DFT results

Compound & Case & Functional & Remark & Thermochemical threshold energy at 0 K [eV] \\
\hline
the gas-phase ion-pair formation e⁻ + BF(NH2) → B(NH2)⁺ + F⁻ + e⁻ & - & CCSD(T)//ωB97X-D3(BJ) & not checked against measurements & 11.20 \\
gas-phase dissociative ionization e⁻ + BH2(vinyl) → BH2 + C2H3⁺ + 2 e⁻ & - & B2GP-PLYP-D3(BJ)//ωB97X-D3(BJ) & not checked against measurements & 13.54 \\
Cl-loss channel forming ZrCl3⁻ in DEA to gaseous ZrCl4 & - & ωB97M-V//ωB97X-D3(BJ) & not checked against measurements; a ground state's spin is unsure & 3.44 \\
the gas-phase ion-pair formation e⁻ + ZrOF → ZrO⁺ + F⁻ + e⁻ & - & r2SCAN-D4//ωB97X-D3(BJ) & not checked against measurements & 9.89 \\
gas-phase ion-pair formation e⁻ + HfEt(NMe2)3 → Hf(NMe2)3⁺ + C2H5⁻ + e⁻ & - & B2GP-PLYP-D3(BJ)//ωB97X-D3(BJ) & not checked against measurements & 8.73 \\
loss of H⁻ from CrH2 on gas-phase electron attachment to leave neutral CrH & - & B2GP-PLYP-D3(BJ)//ωB97X-D3(BJ) & not checked against measurements & 1.43 \\
EI fragmentation pathway IrCl + e⁻ → Ir⁺ + Cl + 2e⁻ (gas phase) & - & B2GP-PLYP-D3(BJ)//ωB97X-D3(BJ) & not checked against measurements; a ground state's spin is unsure & 12.27 \\
gas-phase dipolar dissociation AlCl2(NiPr2) + e⁻ → AlCl2⁻ + NiPr2⁺ (rearranged) + e⁻ & - & B2GP-PLYP-D3(BJ)//ωB97X-D3(BJ) & not checked against measurements & 6.77 \\
gas-phase dissociative ionization e⁻ + InCl2(dmae) → InCl2⁺ + dmae + 2 e⁻ & dmae: 2-dimethylaminoethoxo & PBE0-D3(BJ)//ωB97X-D3(BJ) & not checked against measurements & 11.84 \\
loss of H⁻ from AsHBr2 on gas-phase electron attachment to leave neutral AsBr2 & - & B2GP-PLYP-D3(BJ)//ωB97X-D3(BJ) & not checked against measurements & 2.14 \\
gas-phase dissociative ionization e⁻ + Si(vinyl)F2 → SiF2 + C2H3⁺ + 2 e⁻ & - & CCSD(T)//ωB97X-D3(BJ) & not checked against measurements & 10.68 \\
polar dissociation of an isolated SiFBr3 molecule to SiBr3⁺ and F⁻ by electron impact & - & CCSD(T)//ωB97X-D3(BJ) & not checked against measurements & 10.69 \\
polar dissociation of an isolated AsHI molecule to AsI⁺ and H⁻ by electron impact & - & PBE0-D3(BJ)//ωB97X-D3(BJ) & not checked against measurements & 10.56 \\
the gas-phase dissociative electron attachment e⁻ + MnCl(CO)2 → MnCl(CO)⁻ + CO & - & CCSD(T)//ωB97X-D3(BJ) & not checked against measurements & -0.61 \\
gas-phase dissociative ionization e⁻ + AlMe2(Me-amd) → AlMe(Me-amd) + CH3⁺ + 2 e⁻ & Me-amd: N,N'-dimethylacetamidinato & r2SCAN-D4//ωB97X-D3(BJ) & not checked against measurements & 13.50 \\
gas-phase electron-impact ion-pair formation e⁻ + (GaBr3)2 → GaBr3⁺ + GaBr3⁻ + e⁻ & - & B2GP-PLYP-D3(BJ)//ωB97X-D3(BJ) & not checked against measurements & 9.42 \\
gas-phase dissociative ionization e⁻ + B(OiPr)2 → B(OiPr) + OiPr⁺ (rearranged) + 2 e⁻ & - & CCSD(T)//ωB97X-D3(BJ) & not checked against measurements & 9.32 \\
gas-phase dissociative electron attachment e⁻ + WF5(NHMe) → WF5 + NHMe⁻ & - & B2GP-PLYP-D3(BJ)//ωB97X-D3(BJ) & not checked against measurements & 3.07 \\
gas-phase ion-pair formation e⁻ + dmamp → (CH3)2NCH2C(CH3)2⁺ (rearranged) + O⁻ + e⁻ & parent molecule: 1-dimethylamino-2-methyl-2-propoxyl radical & r2SCAN-D4//ωB97X-D3(BJ) & not checked against measurements & 8.25 \\
O-loss channel forming TiBr2⁻ in DEA to gaseous TiOBr2 & - & PBE0-D3(BJ)//ωB97X-D3(BJ) & not checked against measurements; a ground state's spin is unsure & 4.78 \\
gas-phase dissociative ionization e⁻ + InMeBr → InMe⁺ + Br + 2 e⁻ & - & PBE0-D3(BJ)//ωB97X-D3(BJ) & not checked against measurements & 9.65 \\
gas-phase dissociative electron attachment e⁻ + Ga(MeCp)Me2 → GaMe2 + MeCp⁻ & - & ωB97M-V//ωB97X-D3(BJ) & not checked against measurements & 1.26 \\
H-loss channel forming AsO⁻ in DEA to gaseous As(O)H & - & PBE0-D3(BJ)//ωB97X-D3(BJ) & not checked against measurements & 1.00 \\
the gas-phase dissociative ionization e⁻ + CHF2CF2 → CHF2CF⁺ + F + 2 e⁻ & parent molecule: 1,1,2,2-tetrafluoroethyl radical & r2SCAN-D4//ωB97X-D3(BJ) & not checked against measurements & 14.81 \\